First-principles data

v2-sregTM predicts that PtAg3 (space group No. 221) has a DOS near E_F (about ±0.4 eV) of 0.324 states/eV per atom.
DFT-PBEsol predicts that a (001)-oriented surface of MgPd2Ag6 (space group No. 12) (thickness t = 18.0 Å) has a work function Φ of 4.5 eV.